formula, case, theory, remark, molecular ΔE_ads (negative for binding) [eV]
clean TiN(100) surface, "SiH2I2 adsorbed, 1.16 nm² supercell", r²SCAN+rVV10, not checked against measurements, -2.58
amorphous Si3N4 with 4.3 NH2 and 4.3 NH per 100 Å² of surface, "dicarbonyl(cyclopentadienyl)cobalt adsorbed, 1.16 nm² supercell", rev-vdW-DF2//r²SCAN+rVV10, not checked against measurements; one patch of a glass that a learned potential made; the slab has a lower form, -0.64
"amorphous SiO2 with 4.1 OH per nm², carrying the product of O-H* + Ru(EtCp)(dmpd) → O-Ru(EtCp)* + Hdmpd", "H2 adsorbed, 1.45 nm² supercell", r²SCAN+rVV10, not checked against measurements; one patch of a glass that a learned potential made; the precursor's own reaction is doubtful; the slab has a lower form, -0.43
amorphous Ta2O5 surface with an OH density of 4.7 nm⁻², "HfCl4 adsorbed on a full inhibitor layer of (dimethylamino)trimethylsilane (bound by SiMe3(NMe2) + H* → SiC3H9* + C2H7N; 3.9 per nm²), less one molecule per cell,, 1.27 nm² supercell", ωB97M-V//r²SCAN+rVV10, not checked against measurements; one patch of a glass that a learned potential made; the slab has a lower form, -0.98
bare W(110) surface, "tetrakis(tert-butoxo)hafnium adsorbed on a full inhibitor layer of acetic acid (bound by AcOH → C2H3O2* + ½ H2; 7.4 per nm²), 1.48 nm² supercell", r²SCAN+rVV10, not checked against measurements, -0.75
bare Cu(111) surface, "bis(cyclopentadienyl)ruthenium adsorbed on a full inhibitor layer of ethanol (bound by EtOH → C2H5O* + ½ H2; 4.7 per nm²), less one molecule per cell,, 1.48 nm² supercell", rev-vdW-DF2//r²SCAN+rVV10, not checked against measurements, -0.48
bare Ru(0001) surface, "1-hexyne adsorbed, 1.01 nm² supercell", RPBE//r²SCAN+rVV10, not checked against measurements, -1.83
amorphous WO3 with 4.1 OH per nm² (a model of tungsten's native oxide), "(ethylcyclopentadienyl)(pyrrolyl)ruthenium adsorbed, 1.46 nm² cell", r²SCAN+rVV10, not checked against measurements; one patch of a glass that a learned potential made, -1.53
amorphous Al2O3 surface with an OH density of 7.2 nm⁻², "methylsilane adsorbed, 1.11 nm² supercell", r²SCAN+rVV10, not checked against measurements; includes a surface proton's move; one patch of a glass that a learned potential made; the slab has a lower form, -0.55
bare Mo(110) surface, "methanethiol adsorbed, 1.12 nm² supercell", r²SCAN+rVV10, -, -1.80
amorphous HfO2 with 6.7 OH per nm², "dimethylbis(methylcyclopentadienyl)hafnium adsorbed, 1.19 nm² cell", r²SCAN+rVV10, not checked against measurements; crowded by its periodic images; one patch of a glass that a learned potential made, -1.41